DFT results

* Cu2HgSnSeS2Te (space group Cm): PET-MAD-S 1.6 (machine-learned potential) compression modulus 59 GPa
* hexagonal BaLi$_{2}$Ni$_{3}$ (space group #191), in the unit cell of BaNi$_{3}$Zn$_{2}$: PBEsol N(E) within ~0.2 eV of E$_{F}$ 0.422 states/eV per atom, largest atomic spin magnetic moment 0.000 μB, Drude ħω_p (rms average over x, y and z) 2.825 eV, Drude ħω_p (ab-plane component) 3.155 eV, free-carrier plasma energy in the c direction 2.010 eV, direction-averaged resistivity scaling figure of merit (ρ$_{0λ}$) 21.87 10⁻¹⁶ Ω m²
* cubic Cs$_{3}$HO$_{4}$Te (space group #215): AM05 min. optical phonon freq. at Γ (imag. as negative) 36.91 cm-1, birefringence (n$_{e}$ − n$_{o}$) 0.000
* tetragonal CaNiPtSi$_{2}$ (space group #119): optB88-vdW+SOC calculated band-gap energy 0.00 eV